First-principles data

r²SCAN predicts that a defect pair of a P-on-Si substitution and a B-on-Si substitution in hafnon (hafnium silicate) (charge 0, Cs symmetry, local vibrational mode: the 2nd highest of 6, mostly of atoms other than the defect's P and B, in a phonon gap) has a share of the mode's kinetic energy (on an O 1.51 Å from the defect's B, the highest in share of 4 such) of 0.24, a share of the mode's kinetic energy (on an O 1.51 Å from the defect's B, the 2nd highest in share of 4 such) of 0.24, a share of the mode's kinetic energy (on an O 1.51 Å from the defect's B, the 3rd highest in share of 4 such) of 0.24 and a share of the mode's kinetic energy (on an O 1.51 Å from the defect's B, the 4th highest in share of 4 such) of 0.22.
r²SCAN gives a defect pair of the H interstitial and a B-on-In substitution in indium phosphide (charge +1, C3v symmetry, local vibrational mode: the 7th highest of 10, mostly of atoms other than the defect's H and B, 2-fold degenerate, in a phonon gap) a share of the mode's kinetic energy (on a P 1.97 Å from the defect's B, the highest in share of 3 such) of 0.31, a share of the mode's kinetic energy (on a P 1.97 Å from the defect's B, the 2nd highest in share of 3 such) of 0.29 and a share of the mode's kinetic energy (on a P 1.97 Å from the defect's B, the 3rd highest in share of 3 such) of 0.26.
r²SCAN predicts that Li on Ga's site next to Mn on Ga's site in wurtzite GaN (P63mc) (charge 0, Cs symmetry, local vibrational mode: the 5th highest of 7, in a phonon gap) has a share of the mode's kinetic energy (on the defect's Li) of 0.33, a share of the mode's kinetic energy (on an N 2.00 Å from the defect's Li) of 0.20, a share of the mode's kinetic energy (on an N 1.99 Å from the defect's Li, the higher in share of 2 such) of 0.07, a share of the mode's kinetic energy (on a nearby Ga) of 0.06, a share of the mode's kinetic energy (on an N 1.99 Å from the defect's Li, the lower in share of 2 such) of 0.05 and an angle of the motion from the c axis (for the defect's Li) of 34 degrees.
r²SCAN gives a defect pair of a Si-on-Hf substitution and a N-on-O substitution in ferroelectric orthorhombic hafnium oxide (charge -1, at a 4-fold site of O, C1 symmetry, local vibrational mode: the 2nd highest of 3, mainly a stretch of O-Si) (remark: the structure may be metastable in r2SCAN) a share of the mode's kinetic energy (on an O 1.67 Å from the defect's Si) of 0.47, a share of the mode's kinetic energy (on the defect's Si) of 0.27, a share of the mode's kinetic energy (on an O 1.68 Å from the defect's Si) of 0.05 and a share of the mode's kinetic energy (on the defect's N) of 0.04.
r²SCAN predicts that Si on Y's site next to interstitial O in cubic Y2O3 (Ia-3) (charge -1, C1 symmetry, local vibrational mode: the highest of 5 found about its light atoms, mainly a stretch of Si-O) has a share of the mode's kinetic energy (on the defect's O) of 0.68, a share of the mode's kinetic energy (on the defect's Si) of 0.27 and an angle of the motion from a ⟨111⟩ direction (for the defect's O) of 7 degrees.
r²SCAN gives a defect pair of the H interstitial and a Si-on-In substitution in CuAu-I ordered In0.5Ga0.5As (P-4m2) (In and Ga in alternate (001) planes (the real alloy is mostly random), charge 0, Cs symmetry, local vibrational mode: the 2nd highest of 5, a bend or wag of H across its bond to Si) a share of the mode's kinetic energy (on the defect's H) of 0.99 and an angle of the motion from the c axis (for the defect's H) of 33 degrees.
r²SCAN predicts that a defect pair of a P-on-Si substitution and a Cl-on-C substitution in 4H-silicon carbide (4H polytype, charge +1, Cs symmetry, local vibrational mode: the 3rd highest of 3, mostly of atoms other than the defect's P, in a phonon gap) has a share of the mode's kinetic energy (on a C 1.81 Å from the defect's P, the highest in share of 3 such) of 0.42, a share of the mode's kinetic energy (on a C 1.81 Å from the defect's P, the 2nd highest in share of 3 such) of 0.14, a share of the mode's kinetic energy (on a Si 2.46 Å from the defect's P) of 0.11, a share of the mode's kinetic energy (on a C 1.81 Å from the defect's P, the 3rd highest in share of 3 such) of 0.05, a share of the mode's kinetic energy (on a Si 2.47 Å from the defect's P, the higher in share of 2 such) of 0.04 and a share of the mode's kinetic energy (on a Si 2.47 Å from the defect's P, the lower in share of 2 such) of 0.02.
r²SCAN predicts that a defect pair of a P-on-Ge substitution and a B-on-Ge substitution in zinc-blende Si0.5Ge0.5 (an ordered alloy, charge 0, Cs symmetry, local vibrational mode: the 4th highest of 10, mostly of atoms other than the defect's B and P) has a share of the mode's kinetic energy (on a Si 2.36 Å from the defect's P, the lower in share of 2 such) of 0.05, a share of the mode's kinetic energy (on a Si 2.12 Å from the defect's B) of 0.03 and a share of the mode's kinetic energy (on a Si 2.39 Å from the defect's P) of 0.02.
r²SCAN predicts that Al on In's site in bixbyite In2O3 (Ia-3) (charge +1, C2 symmetry, local vibrational mode: the highest of 2, mostly of atoms other than the defect's Al, in a phonon gap) (remark: may lie within the host's longitudinal optical band) has a share of the mode's kinetic energy (on an O 1.93 Å from the defect's Al, the higher in share of 2 such) of 0.18, a share of the mode's kinetic energy (on an O 1.93 Å from the defect's Al, the lower in share of 2 such) of 0.18, a share of the mode's kinetic energy (on an O 2.00 Å from the defect's Al, the higher in share of 2 such) of 0.04, a share of the mode's kinetic energy (on an O 2.00 Å from the defect's Al, the lower in share of 2 such) of 0.04, a share of the mode's kinetic energy (on an O 1.99 Å from the defect's Al, the higher in share of 2 such) of 0.03 and a share of the mode's kinetic energy (on an O 1.99 Å from the defect's Al, the lower in share of 2 such) of 0.03.
r²SCAN predicts that a defect pair of an Al-on-Si substitution and an Al-on-Si substitution in sinoite (disilicon dinitride oxide) (charge 0, C1 symmetry, local vibrational mode: the highest of 2, mainly a stretch of N-Al, in a phonon gap) has a share of the mode's kinetic energy (on an N 1.85 Å from the defect's Al) of 0.64, a share of the mode's kinetic energy (on the defect's Al) of 0.11 and a share of the mode's kinetic energy (on a nearby N) of 0.04.
r²SCAN gives a defect pair of the H interstitial and a Cd vacancy in cadmium telluride (charge +1, Cs symmetry, local vibrational mode: the 2nd highest of 3 found about its light atoms, a bend or wag of H across its bond to Te) a share of the mode's kinetic energy (on the defect's H) of 0.98 and an angle of the motion from a ⟨110⟩ direction (for the defect's H) of 1 degrees.